Calculated properties

Within HSE06, Hf3B2 in P4/mbm (on the lattice of Ta3B2) is found to have a computed bandgap of 0.00 eV.
Mg2Cu in Fm-3m was studied in HSE06, where its computed bandgap equals 0.00 eV. In experiments on Mg2Cu (Fddd), the band gap is 0 eV (metallic, no gap).
Within HSE06+D3(BJ), SnTaSTe3 in P3m1 is found to have a computed bandgap of 0.00 eV.
Mn2IrCo2PdAl2 in P-4m2 was studied in PBEsol, where its average volume per atom equals 12.6 Å³ per atom.
Ge6TiTe8 in R-3 was studied in r²SCAN+rVV10, where its ρ_calc equals 5.423 g/cc, its mean NN distance equals 2.718 Å, its unit-cell parameter a equals 9.628 Å, its lattice parameter c equals 17.21 Å and its Ti-site bond length averaged over the 6 nearest neighbours equals 2.828 Å.
Within HSE06, tetragonal scheelite BiVO4 in I41/a (-2% uniaxial strain along [001]) is found to have a me* of 1.08 m_0.
Within PBEsol, GaS in Fm-3m is found to have a bulk modulus B0 of 83 GPa. Measurements on GaS (P63/mmc) find a bulk modulus of 37 GPa.
CuHg2InS4 in Pmn21 was studied in PBEsol, where its average volume per atom equals 23.0 Å³ per atom.